First-principles data

tetragonal Hf₃ZrO₈ (P4̄2m, No. 111), -1.5% (001) biaxial strain by PBE => total energy per atom referenced to zero strain 8.990 meV per atom, mean biaxial stress (tension positive) -8.532 GPa
orthorhombic MgHf₂O₅ (Cmcm, No. 63), uniaxial ε_[010] = -2.4%, ε⊥ = 0 by SevenNet-0 (machine-learned potential) => total energy per atom referenced to zero strain 6.076 meV per atom, longitudinal stress in uniaxial tension (+) or compression (−) -6.030 GPa
orthorhombic SrFePt (Imma, No. 74), uniaxial ε_[100] = +2.4%, ε⊥ = 0 by PET-OMat-S (machine-learned potential) => total energy per atom referenced to zero strain 5.497 meV per atom, longitudinal stress in uniaxial tension (+) or compression (−) 3.513 GPa
rhombohedral Zr₃CN (R3c, No. 161), +2% (0001) biaxial strain by PET-OMat-S (machine-learned potential) => total energy per atom referenced to zero strain 12.24 meV per atom, mean biaxial stress (tension positive) 6.485 GPa
monoclinic TiHf₂NbO₈ (P2, No. 3), uniaxial strain ε = +0.75% along [010] by MACE-MPA-0 (machine-learned potential) => total energy per atom referenced to zero strain 0.259 meV per atom, longitudinal stress in uniaxial tension (+) or compression (−) 0.850 GPa
Al4P3As (P-4m2), +2.25% biaxial strain in the (001) plane by GFN1-xTB (tight binding) => total energy per atom referenced to zero strain 6.181 meV per atom, mean biaxial stress (tension positive) 1.997 GPa
α-BeCl2 (Ibam), +1.5% uniaxial strain along [001] by PET-OMAD-S+D3(BJ) (machine-learned potential) => total energy per atom referenced to zero strain 1.054 meV per atom, longitudinal stress in uniaxial tension (+) or compression (−) 1.072 GPa
Ga4TeSe2S (P3m1), +3% biaxial strain in the (0001) plane, other dimensions held by PBE+D3(BJ) => total energy per atom referenced to zero strain 14.11 meV per atom, mean biaxial stress (tension positive) 2.939 GPa
Cd8S4Se3Te (Pm), +1% uniaxial strain along [001] by PBE => total energy per atom referenced to zero strain 0.496 meV per atom, longitudinal stress in uniaxial tension (+) or compression (−) 0.561 GPa
rhombohedral MgZnHfSnO₆ (R3, No. 146), uniaxial strain ε = -1.2% along [0001] by PBEsol => total energy per atom referenced to zero strain 1.105 meV per atom, longitudinal stress in uniaxial tension (+) or compression (−) -2.368 GPa
tetragonal BST50 (I4mm, No. 107), under +1.5% shear between [001] and [100] by PBE (remark: doubtful: the reference from which the result counts may be unsound) => total energy per atom referenced to zero strain -0.141 meV per atom
tetragonal Ba₂Zr₆BCl₁₇ (I4/m, No. 87), -2.4% (110) biaxial strain by PBEsol => total energy per atom referenced to zero strain 6.810 meV per atom, mean biaxial stress (tension positive) -1.611 GPa
pyrolusite (manganese dioxide), uniaxial strain ε = +2.25% along [110] by PET-OMat-S (machine-learned potential) => total energy per atom referenced to zero strain 5.383 meV per atom, longitudinal stress in uniaxial tension (+) or compression (−) 7.552 GPa
monoclinic OsCoSb₄ (P2/m, No. 10), +2% (001) biaxial strain by SevenNet-l3i5 (machine-learned potential) => total energy per atom referenced to zero strain 6.409 meV per atom, mean biaxial stress (tension positive) 2.326 GPa
monoclinic ScNbVMo (Pm, No. 6), uniaxial strain ε = +0.75% along [100] by PET-OMAD-S (machine-learned potential) => total energy per atom referenced to zero strain 0.250 meV per atom, longitudinal stress in uniaxial tension (+) or compression (−) 0.656 GPa
rhombohedral RbLaAsCl (R3m, No. 160), under biaxial strain of +1% in the (0001) plane, other dimensions fixed by SevenNet-0 (machine-learned potential) => total energy per atom referenced to zero strain 1.783 meV per atom, mean biaxial stress (tension positive) 0.744 GPa